Computed values

B4 Mg1(001) surface in Pnma, film 14.8 angstroms in thickness by LDA => vacuum work function 3.91 eV
Co1 Ga1 Ru1 Ta1 in F-43m, neutral Ga-on-Ru antisite defect (Ga_Ru), 32 atoms per supercell by PBEsol => density of states N(E) averaged over approximately E_F ± 0.4 eV 0.601 states/eV per atom, near-E_F spin polarization 25.13 %, total magnetization of the cell 7.197 μB, largest local spin magnetic moment μ_spin 1.010 μB
Bi1 O12 Sc6 in R-3 by r2SCAN => unit-cell edge length a 9.409 angstrom, unit cell dimension c 8.755 angstrom, calculated density 4.978 g/cm³, ⟨d_NN⟩ 2.066 angstrom, minimum distance between any two atoms 2.058 angstrom
F5 Pd1 in C2/c, neutral Pd-site vacancy (V_Pd), 36 atoms per supercell by LDA => density of states N(E) averaged over approximately E_F ± 0.4 eV 0.897 states/eV per atom
Ba1 Bi1 K1(11-20) surface in P63/mmc, film 12.1 angstroms in thickness by PET-MAD-S 1.6 (machine-learned potential) => surface formation energy 0.43 J m⁻²
Al1 Cu2 Sc1 in Fm-3m, neutral Cu-on-Al antisite defect (Cu_Al), 32 atoms per supercell by r2SCAN => mean radial shift ⟨Δr⟩ of the defect's first neighbours (negative if inward) 0.011 angstrom, maximum host-atom displacement Δr_max 0.032 angstrom
Ca1 Mg1 N12 in F222 by LDA => calculated band gap 3.03 eV
Al2 Au2 Ba1 Mg1 in P-3m1 by PBEsol => lowest optical phonon frequency at Γ (imaginary shown as negative) 59.14 1/cm
Ga1 Hf1 Pt6 in P4/mmm, neutral N at an interstitial site (N_i), 32 atoms per supercell by r2SCAN => density of states N(E) averaged over approximately E_F ± 0.4 eV 0.404 states/eV per atom
2H-AgNiO2 in P63/mmc, neutral F interstitial, 32-atom cell by HISS (remark: doubtful: the cells may differ in a second way, such as a distortion that only some of them made, so their differences needn't come from the stated change) => largest local spin magnetic moment μ_spin 1.724 μB
As1 Sc5 Te5 in C2/m, neutral Te-site vacancy (V_Te) (site 3 of 3), 33 atoms per supercell by LDA => density of states N(E) averaged over approximately E_F ± 0.4 eV 0.496 states/eV per atom
RuNiCuAl2 in I4mm, (110) surface, 4.2 Å film by HISS => calculated band gap 0.00 eV